{"compound": "bare bixbyite Y2O3(111)", "system": "recoil ejection of O from the surface, kick 25° from the outward normal at a random open azimuth to the outermost O, which has 3 O-Y bonds to the surface, 1.94 nm² cell at 0 K, single trajectory after a 12.43 eV recoil", "method": "r2SCAN molecular dynamics", "instantaneous restoring force experienced by O at time 5.22 fs [eV/Å]": 3.51, "instantaneous restoring force experienced by O at time 10.07 fs [eV/Å]": 4.62, "instantaneous restoring force experienced by O at time 15.52 fs [eV/Å]": 3.99, "instantaneous restoring force experienced by O at time 22.82 fs [eV/Å]": 2.31, "instantaneous restoring force experienced by O at time 30.88 fs [eV/Å]": 1.35, "instantaneous restoring force experienced by O at time 40.75 fs [eV/Å]": 0.99}